First-principles data

Ag2CdSnS2Se2 [Fmm2, No. 42] by PET-OMAD-S (machine-learned potential) => lowest q = 0 optical phonon frequency ν_opt (minus sign if imaginary) 32.70 cm⁻¹, isotropic average of the lattice thermal conductivity tensor at room temperature 0.825 W/(m K), directionally averaged lattice thermal conductivity at room temperature without isotope scattering 0.827 W/(m K)
RbScGeCl6 [P312, No. 149], -2.25% isotropic strain within the (10-10) plane by MACE-MPA-0 (machine-learned potential) (remark: without LO-TO splitting) => top zone-centre optical mode 283 cm⁻¹
Mg3BN3 [P4/mmm], started as Pmmm by PET-OMat-S (machine-learned potential) => isotropic average of the lattice thermal conductivity tensor at room temperature 13.81 W/(m K), lattice thermal conductivity perpendicular to the c axis at room temperature 15.76 W/(m K), c-axis lattice thermal conductivity at room temperature 9.918 W/(m K), directionally averaged lattice thermal conductivity at room temperature without isotope scattering 14.21 W/(m K)
FePtNi10 [C2/m, No. 12] by r2SCAN => shortest center-to-vertex distance in the Pt coordination polyhedron 2.511 Å, first-shell Pt bond distance (max.) 2.540 Å
Cd4S3Te [Cm, No. 8], -0.5% [100] uniaxial strain by HSEsol+SOC => cell volume per atom 26.7 Å³ per atom
cobalt digermanide [I4/mcm, No. 140] by HSE06 => ΔHf 0.10 eV atom⁻¹
TiSi5Mo2Ru4 [I4/mmm] by rMS-RPBEl => ΔHf -0.56 eV atom⁻¹
SrAg2Ga [R-3m, No. 166], +1.6% uniaxial deformation along [1-100], cell otherwise fixed by r2SCAN => mean nearest-neighbour distance 2.829 Å, shortest center-to-vertex distance in the Ga coordination polyhedron 2.707 Å, first-shell Ga bond distance (max.) 2.744 Å
Nb2S3O [Pm, No. 6] by TM => calculated bandgap energy 0.00 eV
Ca2Ag [I4/mmm, No. 139] by PBEsol => ΔHf -0.20 eV atom⁻¹
TiZrMo2Si2 [I4mm, No. 107] by PBEsol => mean density of states in a window of roughly ±0.2 eV centred on EF 0.594 states/eV per atom, elastic stiffness c11 189.5 GPa, elastic stiffness c12 200.7 GPa, elastic stiffness c13 125.7 GPa, elastic stiffness c33 332.4 GPa, elastic stiffness c44 72.45 GPa
Ag2La3In [P4/mmm, No. 123] by r2SCAN => Drude ħω_p (rms average over x, y and z) 3.569 eV, ab-plane unscreened plasma frequency 3.665 eV, ħω_p,c 3.369 eV, directionally averaged resistivity–mean free path product 18.70 10⁻¹⁶ Ω m², basal-plane ρλ 17.76 10⁻¹⁶ Ω m², ρ × λ parallel to the c axis 20.91 10⁻¹⁶ Ω m²